First-principles data

The (10-10) surface of Mg3RhPt2In3 (P-62m) (20.0 Å film) was studied in r2SCAN, where its electronic density of states near the Fermi level (within about 0.2 eV) equals 0.435 states/eV per atom.
Within HSE06, the V-Cr-Mn compound V$_4$CrMn$_3$ (P4/mmm, No. 123) is found to have an electronic density of states near the Fermi level (within about 0.2 eV) of 0.442 states/eV per atom.
Sc4SiSe3 (I4/mmm) was studied in PBEsol, where its electronic density of states near the Fermi level (within about 0.2 eV) equals 0.398 states/eV per atom, its G$_{VRH}$ equals 55.11 GPa, its VRH-averaged elastic modulus E equals 136.9 GPa, its C$_{11}$ equals 221.5 GPa, its C$_{12}$ equals 25.76 GPa and its C$_{13}$ equals 27.35 GPa.
Within PBEsol, the (11-20) surface of Ti2TaCu6 (P6/mmm) (10.9 Å film) is found to have an electronic density of states near the Fermi level (within about 0.2 eV) of 0.758 states/eV per atom.
Within PBEsol, the (100) surface of LaAg2Al2 (I4/mmm) (9.0 Å film) is found to have an electronic density of states near the Fermi level (within about 0.2 eV) of 0.734 states/eV per atom.
Within MS-PBEl, the (10-11) surface plane of Pt-Ag compound PtAg (R-3m, No. 166) (9.6 Å film) is found to have an electronic density of states near the Fermi level (within about 0.2 eV) of 0.737 states/eV per atom.
The (110) surface of RuIr2Co (P4/mmm) (5.7 Å film) was studied in PBEsol, where its electronic density of states near the Fermi level (within about 0.2 eV) equals 1.447 states/eV per atom and its largest on-site spin moment equals 1.365 μB.
Within BLYP, a slab cut parallel to the (11-20) plane of strontium palladium antimonide (SrPdSb) (about 9 Å thick (on the ordered crystal's own axes)) is found to have an electronic density of states near the Fermi level (within about 0.2 eV) of 0.705 states/eV per atom.